DFT results

a Si dangling bond (three O back bonds) near the interface of SiO₂ with the polar faces of 4H-SiC (4.6 Å into the amorphous SiO2 from interface 1, the Si face, (0001), of 4H-SiC against SiO2, total charge 0, reaction: Si-H + H2S → Si-SH + H2) was studied in r2SCAN+rVV10 + transition-state theory with a kT/h prefactor (remark: one path at one site in one model; an end point may not be fully relaxed; the path dips below its end; the products have a lower arrangement; not checked against measurements), where its base-10 logarithm of the reverse rate constant (s⁻¹) including zero-point energy at 125 °C equals -15.6 and its base-10 logarithm of the reverse rate constant (s⁻¹) including zero-point energy at 400 °C equals -3.7.